| crystal | space group | system | method | theoretical bandgap [eV] |
|---|---|---|---|---|
| InNbC2 | No. 186 | (0001)-plane biaxial strain: -3% | HSE06@PBE | 1.2 |